{"compound": "Ca3Ag3AsP2", "space_group": "P-6", "method": "HSEsol", "remark": "doubtful: it includes the strain energy of another functional's geometry", "mixing enthalpy with respect to P-62m CaAgAs and P-62m CaAgP [meV per atom]": 5.422}
{"compound": "CoNiGeSi3", "space_group": "R3m", "system": "(11-20) surface, 7.6 Å film", "method": "r2SCAN", "WF [eV]": 5.0}
{"compound": "FeCo", "space_group": "Pm-3m, no. 221", "system": "(1 1 0) face, 9.9 Å film", "method": "PBE", "net magnetic moment μ [μ_B/atom]": 2.2}
{"compound": "Na2IrO3", "space_group": "C2/m", "system": "Al substituting for Ir, 25% Al", "method": "r2SCAN", "largest single-site spin moment (m_max) [μB]": 0.838}
{"compound": "MoReCr2O12", "space_group": "Pm, no. 6", "method": "rev-vdW-DF2", "remark": "doubtful", "electronic DOS in a window of about ±0.4 eV centered on the Fermi energy [states/eV per atom]": 0.153}
{"compound": "As3Sb3Se4Te5", "system": "two-dimensional structure", "method": "LDA", "calculated energy gap [eV]": 0.5}
{"compound": "Sn3ZrSi4S2O14", "space_group": "Pm, no. 6", "method": "SCAN", "remark": "doubtful: it includes the strain energy of another functional's geometry", "heat of formation [eV per atom]": -2.3}
{"compound": "MnSe", "system": "(001) film, about 8 Å thick", "method": "PBE", "remark": "not the ground state", "electronic DOS in a window of about ±0.2 eV centered on the Fermi energy [states/eV per atom]": 0.305, "spin polarisation in the vicinity of the Fermi level [%]": -21.51, "largest single-site spin moment (m_max) [μB]": 4.660}
{"compound": "chromium(III) fluoride", "space_group": "R-3c, no. 167", "method": "r2SCAN", "remark": "doubtful", "heat of formation [eV per atom]": -3.1, "experiment": "formation enthalpy -1173 kJ/mol, or -3.039 eV/atom (298 K)"}
{"compound": "CdMgS2", "space_group": "P3m1, no. 156", "system": "(11-20) face, 4.1 Å film", "method": "HSE06@PBE", "calculated Eg^dir [eV]": 3.907}
{"compound": "ZnMgSe2", "system": "(11-20)-oriented film, about 10 Å thick, with O for the outermost Se", "method": "HSE06@PBE", "calculated energy gap [eV]": 2.8}
{"compound": "titanium hydride", "system": "(110)-oriented film, about 8 Å thick, with Lu for the outermost Ti", "method": "r2SCAN", "electronic DOS in a window of about ±0.2 eV centered on the Fermi energy [states/eV per atom]": 0.384}
{"compound": "beta-diniobium nitride", "system": "neutral N vacancy defect (site 2 of 2), 27-atom cell, Nb-rich", "method": "PET-OMat-S (machine-learned potential)", "formation energy [eV]": 0.7}
{"compound": "FeLiP", "space_group": "P4/nmm, no. 129", "system": "(1 0 0) face, 9.2 Å film", "method": "PBEsol", "remark": "doubtful", "electronic DOS in a window of about ±0.2 eV centered on the Fermi energy [states/eV per atom]": 0.697}
{"compound": "MoSSe", "space_group": "P-3m1, no. 164", "system": "S-site P, 1 in 8", "method": "LDA", "calculated occupied-unoccupied gap [eV]": 0.000}
{"compound": "WC-type niobium nitride", "space_group": "P-6m2, no. 187", "system": "(11-20) face, 8.8 Å film", "method": "PBE", "remark": "doubtful: it includes the strain energy of another functional's geometry", "surface energy per unit area [J m-2]": 2.9}